When substitutional Bi on the N site (Bi_N) in freestanding monolayer h-BN is calculated with HSE06, the stable charge state at midgap Fermi level is 0.00 e, the largest stable q (signed) is 1 e and the lowest stable charge state is -1 e.

When the bcc molybdenum (110) junction with an approximately 10 Å thick melt-quenched W2N film at the interface (energetically most favorable of 3 small supercell samples, bottom-to-top layer order, in-plane alignment with close-packed rows parallel) is calculated with PBEsol (remark: the same calculation in r2SCAN missed its lab check; a learned potential made the glass; the film has reacted with the leads), the rigid-separation work at the weakest cleavage plane is 5.29 J/m^2, the relaxed work of separation at the weakest unrelaxed cut is 4.22 J/m^2, the rigid work of separation between the lower Mo and the W2N is 5.39 J/m^2 and the unrelaxed work of separation of the W2N/upper Mo interface is 5.89 J/m^2.

When an O atom (bonded to 1 In, 1 Ga and 1 Zn; 3.54 Å from the defect) at interstitial H (charge -1; as H on metal; nearest metals Zn at 1.7 Å, In at 1.8 Å, In at 2.4 Å, In at 3.1 Å and Zn at 3.6 Å) in amorphous In-Ga-Zn oxide (In:Ga:Zn = 2:1:2) is calculated with r2SCAN (remark: such values missed their lab check; a learned potential made the glass; usually not the lowest form at this charge), the ¹⁷O C_Q is 5.24 MHz and the quadrupole asymmetry parameter η is 0.17.

We ran HSE06 at r2SCAN's lattice on a vacancy of In next to interstitial H in zinc-blende InP (F-43m) (charge -2, C3v symmetry, local vibrational mode: the 2nd highest of 3, a bend or wag of H across its bond to P, 2-fold degenerate) and found that its harmonic vibrational frequency (64-site supercell, single k-point) is 625 cm⁻¹.

We ran r2SCAN ΔSCF on r2SCAN+rVV10 geometries on an N atom (bonded to O and Co, and to Si of the surface) of intact adsorbed Co(CO)3(NO) on unpassivated silicon (100) in the p(2×2) tilted-dimer structure (adsorbed at an areal density of 0.85/nm²) (remark: its lab check passed, but had no case like this; less sure, as electrons probably drifted into a level that the hole pulls down) and found that its N 1s XPS peak position on a binding-energy scale zeroed at the adsorbate-free surface's vacuum level and calibrated with one measured line is 402.96 eV.

We ran HSE06 on r2SCAN geometries on an O atom (neighbours Ga at 1.84 Å (which has 5 O), Zn at 1.87 Å (4 O), Ga at 1.87 Å (5 O); 2.74 Å from the defect) at an O vacancy holding one H (charge +1; as H on metal; the missing O was bonded to 3 Ga; nearest metals Ga at 1.8 Å, Ga at 2.0 Å, Ga at 2.0 Å, Zn at 3.2 Å and Ga at 3.4 Å) in amorphous Ga-Zn mixed oxide with a molar Ga-to-Zn ratio of 5:1 (remark: such values missed their lab check; a learned potential made the glass; includes a lasting rearrangement of the glass) and found that its ¹⁷O C_Q is 4.05 MHz and its quadrupole asymmetry parameter η is 0.37.

When the reaction star-C4* → CCC* + C* on Si-terminated C54-TiSi2(111) (star-C4: three bare carbon atoms around a fourth) is calculated with r2SCAN+rVV10//rev-vdW-DF2 (remark: not checked against measurements; the surface itself rearranges), the ΔE_rxn (species adsorbed separately) is 0.10 eV.

We ran scalar-relativistic r2SCAN on a two-atom system of uncharged Mn and Ge in free space (in the lowest electronic state located) and found that its energy difference ΔE between the second-lowest and lowest electronic configurations found at a separation of 1.3 Å is 0.10 eV, its energy difference ΔE between the second-lowest and lowest electronic configurations found at a separation of 1.4 Å is 0.06 eV, its energy difference ΔE between the second-lowest and lowest electronic configurations found at a separation of 1.5 Å is 0.18 eV, its energy difference ΔE between the second-lowest and lowest electronic configurations found at a separation of 1.6 Å is 0.45 eV, its energy difference ΔE between the second-lowest and lowest electronic configurations found at a separation of 1.8 Å is 0.89 eV and its energy difference ΔE between the second-lowest and lowest electronic configurations found at a separation of 2 Å is 0.90 eV.

When random substitution of molybdenum by phosphorus in Mo (Im-3m, no. 229) (N_defects/N_sites = 3.0/100) is calculated with r2SCAN on PBEsol geometries, the approximate relative contribution of molybdenum to the PDOS at E_F is 99 % and the approximate relative contribution of phosphorus to the PDOS at E_F is 1 %.

We ran RPBE//rev-vdW-DF2 on Cl atom transfer from adsorbed SiClCH3 to the Si-terminated (112) surface of tetragonal MoSi2, leaving SiCH3* and found that its activation energy (E_a) relative to the adsorbed reactant state is 0.32 eV.

When polar orthorhombic (Pca21) HfO2 with Sn on 6.25% of the cation sites and uncompensated vacancies on 3.12% of the O sites (stress-free, one quasi-random Hf30Sn2O62 cell, single domain, axis 1 the long one and 3 along the polarization as counted from fluorite) is calculated with PBEsol (remark: not checked against measurements), the elastic constant C44 is 83 GPa, the elastic constant C55 is 83 GPa and the elastic constant C66 is 109 GPa.

When COS adsorbed at the bare (110) facet of NiAl (molecularly adsorbed at 1.08 per nm²) is calculated with r2SCAN+rVV10 (remark: at best metastable, as a reacted form is lower in r2SCAN+rVV10), the energy cost of deforming the surface to its adsorbed geometry is 0.36 eV, the deformation energy of the adsorbate is 3.54 eV, the interaction energy of adsorbate and substrate frozen in their adsorbed geometries is -5.10 eV, the nonlocal dispersion contribution to the adsorption energy is -0.30 eV, the ΔZPVE upon adsorption is 0.00 eV and the highest harmonic vibrational frequency of the adsorbate is 1229 cm⁻¹.

When N on O's site in amorphous InGaZnO4 (at an O site originally bonded to Ga at 1.85 Å, Ga at 1.86 Å, Zn at 2.11 Å) is calculated with DD-PBE0 (remark: a learned potential made the glass; not checked against measurements, and a related check on crystals missed; a single hole may be bound too weakly; one site in one model; includes a lasting rearrangement of the glass), the effective U parameter (correlation energy) is -0.17 eV.

We ran ωB97M-V/SMD//B3LYP-D4 on the aqueous oxidation of the Ge-Si bond of Ge(SiH3)(OH)2-SiH3 (a cluster model of SiGe) by peracetic acid (3 further explicit waters, etchant at 1 mol/L, multistep oxidation) (remark: this method missed its lab check) and found that its electronic energy of the entrance-channel complex relative to the separated-reactant asymptote is -45.4 kJ mol⁻¹, its electronic energy change from the isolated reactants to the first TS (germanium–oxygen bond formation and 3 hydrogen transfers) is 11.5 kJ mol⁻¹, its first-intermediate (adduct) electronic energy relative to the free reactants is -41.3 kJ mol⁻¹, its electronic energy of the second transition state relative to the separated reactants (Si-O forms and Ge-O breaks) is 8.9 kJ/mol, its electronic energy of the second intermediate relative to the separated reactants (with the bond whole) is -3.1 kJ/mol and its electronic energy of the third transition state relative to the separated reactants (Ge-O forms, Ge-Si breaks, O-O breaks and 2 H transfers) is 2.2 kJ/mol.

When chlorine on the aluminum site in platinum dialuminide (Fm-3m, No. 225) is calculated with r2SCAN (remark: not checked against measurements), the relative formation energy of Cl (most stable site = 0) under extreme Pt-rich conditions, at which a native defect forms at no energy cost is 0.75 eV, the relative formation energy of Cl (most stable site = 0) under extreme Al-rich conditions, at which a native defect forms at no energy cost is 2.97 eV and the formation energy relative to the most stable Cl site, at the midpoint of the chemical potential range is 1.86 eV.

We ran ωB97M-V//r2SCAN+rVV10 on the reaction O-H* + Mo(NMe2)4 → O-Mo(NMe2)3* + HNMe2 (Mo(NMe2)4 = tetrakis(dimethylamido)molybdenum) on methyl-functionalized amorphous SiO2 (model of SiOCH) with 2.8 Si-CH3/nm² and 1.4 OH/nm² (1.45 nm² surface unit cell) (remark: r2SCAN+rVV10 missed its lab check on barriers; one patch of a glass that a learned potential made; the slab may have a lower form) and found that its transition-state energy relative to the adsorbed state is 0.12 eV and its transition-state level, with the zero of energy at the separated reactants is -0.80 eV.

When wurtzite AlN alloyed with Be and Ti at 16.7% and 16.7% of the cation sites, respectively (0 GPa, Al32Be8Ti8N48 quasirandom supercell, single configuration) is calculated with r2SCAN+rVV10, the mean Born effective charge of nitrogen at right angles to the c axis is -2.65 e and the mean Z*_zz of N (z ∥ c) is -2.87 e.

We ran transition-state theory on r2SCAN+rVV10 on the reaction O-H* + HfCl4 → O-HfCl3* + HCl at a full inhibitor layer of butanal (bound by butanal + H* → C4H9O*; 3.0 per nm²) on hydroxylated m-ZrO2(-111) surface (4.5 bridging OH/nm²) (cell footprint 1.33 nm², gas pressure set to 10 Pa) (remark: not checked against measurements; a lower path may exist; from a constrained structure, not a true saddle; the top may be a constrained point on the way into the layer; with estimated vibrations) and found that its base-10 logarithm of the Arrhenius A factor for reaction from the adsorbed precursor state in s⁻¹ at 250 °C is 13.5 and its lg(k/s⁻¹) for the reaction starting from the adsorbed state, 250 °C is 0.0.

When m-HfO2 (P21/c) (in-plane lattice fixed to the polar phase's (001) plane at -3% biaxial strain, most stable orientation of this phase) is calculated with r2SCAN (remark: not checked against measurements), the energy relative to the polar orthorhombic Pca2_1 film is -55.1 meV per formula unit.

When gaseous Ca(OH) (name: hydroxocalcium) is calculated with ωB97M-V//ωB97X-D3(BJ), the weight of Ca-centered 4s orbitals in the relaxed anion's excess-electron orbital is 84 %, the contribution from outside the free atoms' occupied shells to the extra electron's orbital in the optimised anion is 14 % and the RMS radius of the excess-electron orbital in the relaxed anion is 3.0 Å.

When CaRh2Ge2 (I4/mmm, no. 139) (single-crystalline, (101) top surface, I ∥ [010], specularity parameter p = 0 at all surfaces) is calculated with r2SCAN + a Boltzmann size-effect model (remark: not checked against measurements; its bulk resistivity comes from a calculation that missed its lab check), the electrical resistivity as a 5 nm thin film at 295 K is 38.3 μΩ cm, the electrical resistivity as a 10 nm thin film at 295 K is 27.6 μΩ cm and the electrical resistivity as a 20 nm thin film at 295 K is 21.9 μΩ cm.

We ran transition-state theory on optB88-vdW//r2SCAN+rVV10 (no better than guessing on published processes) on the initial uptake of bis(ethylcyclopentadienyl)ruthenium after the inhibitor thiophene (100 Pa; a layer with a one-molecule gap in each cell wherever it stays) on bare Ru(0001) versus amorphous Si3N4 with 4.3 NH2 and 4.3 NH per nm² (precursor at 10 Pa) (remark: r2SCAN+rVV10 missed its lab check on sticking probabilities; first steps on ideal surfaces, not a film's selectivity; one patch of a glass that a learned potential made; the slab has a lower form; this approach missed its lab check on selectivity; uptake on Ru(0001) may be too high; uptake on Si3N4 is rough) and found that its base-10 logarithm of the uptake rate on Ru(0001) relative to Si3N4 at 150 °C is 20.3, its base-10 logarithm of the uptake rate on Ru(0001) relative to Si3N4 at 250 °C is 17.0 and its base-10 logarithm of the uptake rate on Ru(0001) relative to Si3N4 at 350 °C is 14.4.

When the nearest metal to an H on metal at an O vacancy holding one H (charge +1) in amorphous In-Ga oxide (In:Ga = 1:5) is calculated with HSE06 ΔSCF on r2SCAN geometries (remark: not checked against measurements; a learned potential made the glass; some sites include a lasting rearrangement of the glass), the 1σ width of the Ga 2p core-level shift (CLS) distribution for the 6 sites where that species is Ga is 0.31 eV.

We ran r2SCAN+rVV10 on single Re atom on freestanding pristine monolayer SnS2 in the 1T phase (remark: not checked against measurements) and found that its E_b for penetration through the sheet, from the most stable site is 4.06 eV.